Computed values

1. Heusler CeAg2In: GGA-PBEsol cell parameter a 6.997 Å, density 9.127 g/cm³, mean distance to the closest neighbouring atom 3.030 Å [experiment: a = 7.108 Å (L21 type (Heusler))]
2. NbF4 in I4/mmm, -2% uniaxial strain along [100]: r2SCAN+rVV10 density of states N(E) averaged over approximately E_F ± 0.2 eV 0.500 states/eV per atom, energy relative to the unstrained structure 5.406 meV/atom, uniaxial normal stress (compression negative) -6.817 GPa
3. HgZnTe2 in Pmc21: DFT-LDA average volume per atom 30.1 Å3/atom
4. Si3Se4 in C2/m: GGA-PBEsol (remark: without LO-TO splitting) highest-frequency Γ mode without LO–TO splitting 392 1/cm
5. GaIn2As2Sb in I-4m2: PET-OMAD-S (machine-learned potential) G_H 22.73 GPa, isotropic Young's modulus in the Voigt–Reuss–Hill (VRH) scheme 59.13 GPa, elastic stiffness c11 83.54 GPa, elastic stiffness c12 23.80 GPa, elastic stiffness c13 40.02 GPa, elastic stiffness c33 70.59 GPa
6. TaRh2B4 in Immm: GGA-PBEsol (remark: without LO-TO splitting) highest-frequency Γ mode without LO–TO splitting 756 1/cm
7. CaNi2P4 in I4/mmm: GGA-PBEsol lowest optical phonon frequency at Γ (imaginary shown as negative) 79.24 1/cm, phonon-limited basal-plane resistivity at 300 K 43.17 micro-ohm cm, phonon-limited electrical resistivity ρ_c at 300 K 75.62 micro-ohm cm, electron-phonon coupling parameter 0.262, conduction-electron mean free path at 300 K 7.383 nm
8. AgZr6Al in P4/mmm, constrained to the MgZr6Al lattice: HSE density of states N(E) averaged over approximately E_F ± 0.2 eV 0.865 states/eV per atom
9. KGeTaO5 in C2/c: DSH+SOC calculated lowest direct bandgap 6.610 eV
10. Ag4Pd4Ge in I4/mmm: rev-vdW-DF2 average volume per atom 15.9 Å3/atom
11. VRh3Ga2 in P4/mmm: HSEsol incompressibility 251 GPa
12. Sr2N2Cl in C2/c, -1% biaxial strain in the (001) plane: r²SCAN lowest optical phonon frequency at Γ (imaginary shown as negative) 81.36 1/cm